DFT results

Task: estimate the DFT-r2SCAN result for tetragonal barium titanium oxide (space group P4mm, No. 99).
Answer: magnetic moment 0.00 μB per atom

Task: estimate the DFT-HSE06 result for La2ScAlO6 (space group R-3, No. 148).
Answer: calculated band gap 6.05 eV

Q: What does r²SCAN+rVV10 give for Cs4Bi2O5 (space group Cmcm, No. 63)?
A: The magnetic moment is 0.00 μB per atom.

Task: estimate the r²SCAN+U result for BeV2O6 (space group P-1) (element: O).
Answer: energy of a vacancy of O in a face 4.96 eV

Task: estimate the DFT-PBEsol result for BaAgAl4Si2 (space group R-3m, No. 166).
Answer: calculated band gap 0.00 eV

Q: What does DFT-r2SCAN give for AgF3 (silver(III) fluoride) (space group P6_122, No. 178)?
A: The magnetic moment is 0.00 μB per atom.

Q: What does r²SCAN+rVV10 give for Si20S39 (space group P1, No. 1)?
A: The bulk modulus is 31 GPa.

Q: What does DFT-r2SCAN give for Al2Si2O7 (space group Fd-3m)?
A: The density is 4.06 g/cm³ and the cohesive energy is 6.13 eV/atom.
As measured, Al2Si2O7 (metakaolinite) has a density of 2.6 g/cm³ (298 K).